DFT results

| crystal | space group | system | method | remark | result |
|---|---|---|---|---|---|
| ScMnCo | No. 74 | - | BLYP | not the ground state; doubtful: it includes the strain energy of another functional's geometry | enthalpy of formation -0.26 eV/atom |
| EuHgCl$_4$ | No. 88 | - | PBE+U | - | magnetic moment 1.17 μB/atom |
| Cu$_2$InGaO$_4$ | No. 12 | ε = +2% along [001], all other strain components zero | DFT (LDA) | - | effective mass of electrons 0.46 m₀ |
| L12 Au$_3$Cu | - | +2% strain applied along the [001] axis | DFT-r2SCAN | without LO-TO splitting | top zone-centre optical mode 158 cm-1 |
| GeHfO$_3$ | No. 221 | - | DFT-PBE | - | enthalpy of formation -2.10 eV/atom |
| Ag2CdSnS4 | I-42m | - | DFT-PBEsol | doubtful: the gap is so narrow that the bands may be crossed or inverted | calculated band-gap energy 0.13 eV |
| Ba$_2$AsSbS$_6$ | No. 225 | - | PET-OMat-S (machine-learned potential) | - | enthalpy of formation -0.83 eV/atom |
| MgCdZn2O4 | P3m1 | - | DFT-PBE | - | calculated direct band gap 0.441 eV |
| TaWN2 | Cm | +1.6% biaxial strain in the (001) plane | r²SCAN+rVV10 | - | N(E) within ~0.4 eV of E$_F$ 0.407 states/eV per atom |
| Ir$_3$AgCu$_4$Al$_8$ | No. 8 | +1% biaxial strain in (100), no Poisson relaxation | DFT-PBE | - | mean nearest-neighbor separation 2.518 Å; smallest first-neighbour distance of aluminum 2.454 Å; longest Al–X distance (X = first-shell neighbor) 3.168 Å |
| AlB$_2$N$_3$ | No. 187 | under 2 GPa pressure | PBEsol+D3(BJ) | - | calculated band-gap energy 0.00 eV |
| Cd$_2$SeTe | No. 160 | +1% isotropic strain within the (0001) plane | DFT-PBEsol | - | cell volume per atom 31.5 Å3/atom |